The initial uptake of Mo(C6H6)2 after the inhibitor (dimethylamino)trimethylsilane (100 Pa; a layer with a one-molecule gap in each cell wherever it stays) on clean W(110) vs. a-Si$_{3}$N$_{4}$ bearing 4.3 NH$_{2}$/nm² and 4.3 NH/nm² (precursor at 10 Pa) was studied in transition-state theory on rev-vdW-DF2//r2SCAN+rVV10 (no better than guessing on published processes) (remark: this method missed its lab check on sticking probabilities; first steps on ideal surfaces, not a film's selectivity; one patch of a glass that a learned potential made; the limits are for a further step that takes 1 s or no time; the slab has a lower form; this approach missed its lab check on selectivity; uptake on Si3N4 may be too low; uptake on W(110) may be too high), where its lower limit of log10 r$_{uptake}$(W(110)) − log10 r$_{uptake}$(Si$_{3}$N$_{4}$) at 150 °C equals 18.0, its lower limit of log10 r$_{uptake}$(W(110)) − log10 r$_{uptake}$(Si$_{3}$N$_{4}$) at 250 °C equals 15.6, its lower limit of log10 r$_{uptake}$(W(110)) − log10 r$_{uptake}$(Si$_{3}$N$_{4}$) at 350 °C equals 13.9, its upper estimate of log10 of the uptake rate on W(110) relative to Si$_{3}$N$_{4}$ at 150 °C equals 21.6, its upper estimate of log10 of the uptake rate on W(110) relative to Si$_{3}$N$_{4}$ at 250 °C equals 18.3 and its upper estimate of log10 of the uptake rate on W(110) relative to Si$_{3}$N$_{4}$ at 350 °C equals 16.0.